{"formula": "Al- and V-codoped o-HfO2 (Pca2₁), Al at 6.25% and V at 6.25% of the cation sublattice", "case": "zero stress, single Hf28Al2V2O64 SQS, single domain, axis 1 ∥ long axis, axis 3 ∥ P (fluorite reference)", "xc": "PBEsol", "remark": "not checked against measurements", "e33 [C/m²]": -1.68, "e31 [C/m²]": -2.47, "e32 [C/m²]": -1.48, "e15 [C/m²]": -0.53, "e24 [C/m²]": 0.82}